Simulation summary

With PBE0-D3(BJ)//ωB97X-D3(BJ), we obtain for the gas-phase dissociative electron attachment e⁻ + SiH2(OEt)2 → SiH(OEt)2 + H⁻ (remark: not checked against measurements) a thermochemical threshold energy at 0 K of 3.24 eV.
With transition-state theory on r2SCAN+rVV10, we obtain for the reaction SiMe2(NMe2)2 → SiMe2(NMe2)* + NMe2* (SiMe2(NMe2)2 = bis(dimethylamino)dimethylsilane) on clean Co(0001) (0.84 nm² surface unit cell, gas-phase pressure of 10 Pa) (remark: this method missed its lab check on sticking probabilities; crowded by its periodic images; with estimated vibrations) a log10 of the prefactor of the reaction from the adsorbed state in s⁻¹ (250 °C) of 12.0 and a log10 of the rate constant of the reaction from the adsorbed state in s⁻¹ (250 °C) of 3.9.
Calculations on the vanadium self-interstitial in VSi₂ (vanadium disilicide) (#180) with DFT (r2SCAN) (remark: this method missed its lab check on diffusion in compounds; a lower path may exist) yield a migration barrier (in the basal plane) of 1.37 eV, an activation energy of diffusion, formation plus migration (in the basal plane, stoichiometric crystal at 300 °C) of 7.08 eV and a migration barrier counted from the lowest metastable state on its path (in the basal plane) of 1.08 eV.
With CCSD(T)//PBE0-D3(BJ), we obtain for the gas-phase reaction HfCpCl3 → HfCl3 + Cp (remark: not checked against measurements) a bond dissociation enthalpy at 298 K of 438.3 kJ/mol.
With r2SCAN ΔSCF on r2SCAN+rVV10 geometries, we obtain for an N atom (bonded to H and 2 C, and to Al of the surface) of intact adsorbed HNMe2 on clean α-Al₂O₃(0001) surface (at a coverage of 0.73/nm²) (remark: not checked against measurements) a core-level N 1s binding-energy shift (relative to N bonded to H and 2 C in gaseous HNMe2) of 1.47 eV, an initial-state part of the N 1s shift (relative to N bonded to H and 2 C in gaseous HNMe2) of 2.56 eV and a final-state (screening) part of the N 1s shift (relative to N bonded to H and 2 C in gaseous HNMe2) of -1.09 eV.
With DFT (r2SCAN), we obtain for a zirconium-site vacancy in monoclinic zirconia (M_tot = 0 μ_B at q = -2, M_tot = 1 μ_B at q = -3, metastable state at q = -3) (remark: one charge is never the lowest (negative U); one vibration describes it poorly; the host also self-traps holes; from an extrapolated curve; such barriers missed their lab check, and real ones can be far lower) a classical capture barrier from the configuration-coordinate curves (hole capture at charge -3) of 0.54 eV and a Marcus capture barrier (hole capture at charge -3) of 0.24 eV.
Calculations on an inhibitor layer of butanethiol (bound by BuSH + NH2* → C4H9S* + NH3) on SiO₂(101) (α-cristobalite, NH₂ coverage 4.9 nm⁻²) (lateral cell area: 1.63 nm²) with rev-vdW-DF2//r2SCAN+rVV10 (remark: r2SCAN+rVV10 missed its lab check on layers' densities and losses; the slab has a lower form; this layer may not form) yield a reaction energy per added molecule (from 3.7 to 4.3 per nm²) of -0.20 eV and a reaction energy per added molecule (from 4.3 to 4.9 per nm²) of -0.27 eV.
Calculations on the recoil ejection of O from the surface of initially bare TiN(100), then modified (N replaced by O: 5.6 per nm²) (kick along the outward normal to the O atom, which has 5 O-Ti bonds to the surface and lies 0.16 Å below the highest atom, 0.71 nm² cell at 0 K, one trajectory after a recoil of 9.549 eV) with r2SCAN molecular dynamics yield a rise of the O (at 5.07 fs) of 0.54 Å, a rise of the O (at 10.37 fs) of 1.08 Å, a rise of the O (at 15.19 fs) of 1.52 Å, a rise of the O (at 21.84 fs) of 2.05 Å, a rise of the O (at 29.98 fs) of 2.58 Å and a rise of the O (at 38.12 fs) of 3.03 Å.
Calculations on the gas-phase dissociative electron attachment e⁻ + VH → V⁻ + H with B2GP-PLYP-D3(BJ)//ωB97X-D3(BJ) (remark: not checked against measurements) yield a thermochemical threshold energy at 0 K of 1.96 eV.
With RPBE//rev-vdW-DF2, we obtain for the SiF adsorbate on Mo(111) (remark: the same calculation in rev-vdW-DF2 missed its lab check; some starts fell apart, so it may be short-lived) a formation energy (against HF(g), SiH4(g) and H2(g)) of -2.49 eV.
Calculations on the gas-phase reaction Cu(hfac)2(NH3) → Cu(hfac)2 + NH3 (hfac: hexafluoroacetylacetonato) with PBE0-D3(BJ) (remark: this method missed its lab check) yield a bond dissociation enthalpy at 298 K of 58.7 kJ/mol and a reaction entropy at 298 K and 1 bar of 120 J/(mol K).
With r2SCAN+rVV10//rev-vdW-DF2, we obtain for the decomposition of chemisorbed or physisorbed CHCHCHC to surface-bound CHCHCC and H on Al/Ir-terminated IrAl(110) (remark: the same calculation in rev-vdW-DF2 missed its lab check) an activation barrier from the adsorbed reactant of 1.26 eV.